SiGeN2O in P21 / HSE / calculated bandgap 5.44 eV
Zn4S3Se in Cm / HSE06@PBE / calculated bandgap 3.00 eV